{"compound": "Al4N2PAs", "space_group": "P3m1", "method": "LDA", "density of states within about 0.2 eV of the Fermi level [states/eV per atom]": 0.048}
{"compound": "CdHg2Zn2Se5", "space_group": "I-4m2", "method": "PET-OMat-S (machine-learned potential)", "bulk modulus [GPa]": 47}
{"compound": "Mg2ScCu", "space_group": "P4mm", "system": "Zn substituting for Mg (4-fold site), 25% Zn", "method": "vdW-DF-cx", "density of states within about 0.4 eV of the Fermi level [states/eV per atom]": 0.629}
{"compound": "Zr4GaC2", "space_group": "Cmcm", "method": "r2SCAN", "lattice constant a [Å]": 3.421, "lattice constant b [Å]": 11.36, "lattice constant c [Å]": 11.89}
{"compound": "Mo3Re2S7Te3", "space_group": "Cm", "system": "neutral S vacancy (site 4 of 7), 30-atom cell, from the pure elements", "method": "HSE06", "remark": "doubtful: it includes the strain energy of another functional's geometry", "defect formation energy [eV]": 2.0}
{"compound": "Ga1 Ir1 La1 Y1", "system": "(010) surface slab, ~10 Å thick, indexed on the ordered crystal's axes, outermost Ga replaced by In", "method": "r2SCAN", "density of states within about 0.2 eV of the Fermi level [states/eV per atom]": 0.771}
{"compound": "tetragonal B2 Co8 Ni1 Si4", "space_group": "I-42m, tetragonal", "system": "neutral Co vacancy, pure-element reservoirs, 30-atom supercell", "method": "PBEsol", "defect formation energy [eV]": 1.4}
{"compound": "monoclinic I2 Se2 Zr1", "space_group": "C2/m, monoclinic", "system": "free-standing 2D crystal, 2 ML", "method": "HSE06+D3", "electron affinity [eV]": 4.2}
{"compound": "tetragonal Ga2 S2 Se1", "space_group": "I41md, tetragonal", "method": "WC", "remark": "doubtful: it includes the strain energy of another functional's geometry", "energy of formation [eV per atom]": -0.6}
{"compound": "TaAu5", "system": "(10-10) film, about 13 Å thick ({11-20} on the underlying hexagonal axes), with Cu for the outermost Au", "method": "HSE06", "density of states within about 0.2 eV of the Fermi level [states/eV per atom]": 0.497}
{"compound": "Mn2AuC", "space_group": "P63/mmc", "system": "neutral N interstitial, 32-atom cell", "method": "r2SCAN", "density of states within about 0.4 eV of the Fermi level [states/eV per atom]": 0.361, "spin polarisation near the Fermi level [%]": -35.52, "net spin moment of the cell [μB]": 42.42, "largest spin moment on one atom [μB]": 2.839}
{"compound": "trigonal Cl3 H2 I1 La2", "space_group": "P3m1, trigonal", "system": "neutral F at an interstitial site, pure-element reservoirs, 32-atom supercell", "method": "r2SCAN+rVV10", "remark": "doubtful: it includes the strain energy of another functional's geometry", "defect formation energy [eV]": -1.5}
{"compound": "monoclinic Ba2 Cu1 O8 P2 (001) surface", "space_group": "C2/m, monoclinic", "system": "t_film = 19.8 Å", "method": "HSE06", "remark": "not the ground state", "mean distance to the nearest neighbour [Å]": 1.733, "distance between the film's outermost nuclei [Å]": 17.83, "shortest distance between two atoms [Å]": 1.506}
{"compound": "tetragonal Mn1 Se5 Sn4", "space_group": "I4, tetragonal", "method": "HSE06", "calculated band gap [eV]": 0.7}
{"compound": "UNCl", "space_group": "P4/nmm", "system": "O substituting for N, 1 in 8", "method": "PBEsol", "lattice constant a [Å]": 3.826, "lattice constant c [Å]": 6.938, "mean distance from the doped site to its 4 nearest neighbours [Å]": 2.276, "change in volume per atom [%]": 0.150}
{"compound": "orthorhombic Br4 Cd1 Na2", "space_group": "Cmmm, orthorhombic", "system": "Rb-on-Na substitution, 1-in-8 replacement", "method": "BEEF-vdW", "remark": "doubtful: it includes the strain energy of another functional's geometry", "substitution energy [eV]": 0.0}
{"compound": "tetragonal Al1 Fe1 O4", "space_group": "I41md, tetragonal", "method": "WC", "remark": "not the ground state", "largest spin moment on one atom [μB]": 2.090}
{"compound": "tetragonal P1 Ta1", "space_group": "I41md, tetragonal", "system": "neutral C at an interstitial site, supercell of 36 atoms, under tantalum-rich conditions", "method": "LDA", "remark": "doubtful: it includes the strain energy of another functional's geometry", "defect formation energy [eV]": 3.0}
{"compound": "beta-AgAlO2", "system": "Sb-on-Al substitution, 1-in-8 replacement", "method": "HSE06", "lattice constant a [Å]": 5.497, "lattice constant b [Å]": 7.172, "lattice constant c [Å]": 5.378, "mean distance from the doped site to its 4 nearest neighbours [Å]": 2.001, "change in volume per atom [%]": 2.670}
{"compound": "trigonal Cd7 S6 Se2 Zn1", "space_group": "P3m1, trigonal", "system": "neutral Se vacancy (next to 4 Cd), pure-element reservoirs, 48-atom supercell", "method": "r2SCAN", "defect formation energy [eV]": 2.8}
{"compound": "ζ-Nb2O5", "system": "Ga-on-Nb substitution, 1-in-8 replacement", "method": "HSE06", "substitution energy [eV]": 7.6}
{"compound": "rhombohedral Cu1 Pt3 (11-20) surface", "space_group": "R-3m, rhombohedral", "system": "t_film = 4.1 Å", "method": "HSE06", "calculated band gap [eV]": 0.0}
{"compound": "orthorhombic Co4 Cr1 Fe3", "space_group": "Fmm2, orthorhombic", "method": "r2SCAN", "remark": "doubtful", "density of states within about 0.4 eV of the Fermi level [states/eV per atom]": 0.869, "spin polarisation near the Fermi level [%]": -50.93, "largest spin moment on one atom [μB]": 2.990}
{"compound": "tetragonal Br1 Sb1 Sr2", "space_group": "I41/amd, tetragonal", "method": "HSE06", "energy of formation [eV per atom]": -1.7}